| formula | symmetry | case | method | remark | result |
|---|---|---|---|---|---|
| Sn6Ge7Pb3 | Pm | at 1 GPa | DFT-r2SCAN | - | volume 30.1 Å3/atom |
| In$_2$Al$_2$Se$_3$Te | Pm, no. 6 | - | HSE06+D3(BJ) | - | calculated bandgap energy 1.55 eV |
| C$_5$FeSe$_5$ | C2/c, no. 15 | +2% (100) biaxial strain | DFT (LDA) | - | hole effective mass m$_h$* harmonically averaged over directions 1.200 mₑ |
| CrMg$_6$ | Fm$\bar{3}$m, no. 225 | - | AM05 | not the ground state | density of states within about 0.2 eV of the Fermi energy 0.525 states/eV per atom; largest atomic spin magnetic moment 3.590 μ_B |
| AlSCl | R3m, no. 160 | -0.8% uniaxial deformation along [11$\bar{2}$0] | HSE06+D3 | - | volume 23.7 Å3/atom |
| Y$_2$ZnHfO$_6$ | C2/m, no. 12 | - | DFT-PBEsol | - | volume 12.4 Å3/atom |
| Ta$_4$V$_3$W | P4/mmm, no. 123 | - | PET-OMAD-S (machine-learned potential) | - | C44 22.74 GPa; isotropic Poisson ratio (VRH) 0.422; polycrystalline P-wave velocity 3.978 km s⁻¹; transverse sound velocity v$_t$ of the polycrystalline aggregate 1.463 km s⁻¹; θ$_D$ from elastic constants 197.7 K |
| Cs$_2$RhF$_5$ | P4/mmm, no. 123 | - | WC | - | largest atomic spin magnetic moment 0.098 μ_B |
| BaSrLi$_2$S$_2$F$_2$ | P4mm, no. 99 | - | SevenNet-0 (machine-learned potential) | without LO-TO splitting | top zone-centre optical mode 394 cm-1 |
| Rb$_2$SrF$_2$I$_2$ | I4/mmm, no. 139 | - | DFT-r2SCAN | - | average electron effective mass 0.37 mₑ |
| C$_{20}$H$_{16}$Br$_2$ | P$\bar{1}$, no. 2 | - | vdW-DF3-opt1 | - | calculated direct band gap 3.334 eV |
| Ta$_2$MnPd$_9$ | I4/mmm, no. 139 | -1.2% uniaxial deformation along [100] | r²SCAN+rVV10 | not the ground state | calculated bandgap energy 0.00 eV |
| TaS$_2$ (tantalum disulphide) | R$\bar{3}$m, no. 166 | +2% uniaxial deformation along [0001] | MS-PBEl | - | density of states within about 0.2 eV of the Fermi energy 0.495 states/eV per atom |
| Cs$_2$SnF$_6$ (cesium hexafluorostannate(IV)) | Fm$\bar{3}$m, no. 225 | - | DFT-r2SCAN | - | volume 21.1 Å3/atom |
| Zr$_4$HfWN$_6$ | C2/m, no. 12 | - | DFT-r2SCAN | - | θ$_D$ from elastic constants 421.0 K |
| MgV$_5$O$_{12}$ | C2, no. 5 | +1% uniaxial deformation along [100] | DFT-HSE06 | - | net spin moment 0.17 μB/atom |
| W$_3$S$_2$Se$_2$Te$_2$ | P3m1, no. 156 | P = 1.5 GPa | rev-vdW-DF2 | - | calculated bandgap energy 0.49 eV |
| TiReCo4 | F-43m | - | MACE-MPA-0 (machine-learned potential) | - | lowest optical-branch frequency at the BZ center (negative for an imaginary mode) 52.07 cm-1 |
| delafossite ScCuO2 | R-3m | +1.5% biaxial strain in the (0001) plane | DFT-r2SCAN | - | E(ε) − E(0) 3.737 meV per atom; direction-averaged in-plane stress σ$_{ip}$ (positive for tension) 3.381 GPa |
| In$_3$Ga$_2$P$_4$As | I$\bar{4}$m2, no. 119 | P = 6 GPa | B1WC | - | calculated bandgap energy 1.81 eV |
| C$_6$H$_{14}$P$_4$O$_4$Te$_2$ | P$\bar{1}$, no. 2 | - | r²SCAN0 | - | calculated direct band gap 2.076 eV |
| Zr$_4$MoC$_4$ | I4/m, no. 87 | - | DFT-PBEsol | - | lowest optical-branch frequency at the BZ center (negative for an imaginary mode) 186.4 cm-1 |
| K2Ge2Br4ICl | Pm | - | SCAN | doubtful | average electron effective mass 0.35 mₑ |
| Ta2HfSiC4 | P3m1 | - | PET-OMat-S (machine-learned potential) | - | bulk modulus B$_0$ 182 GPa |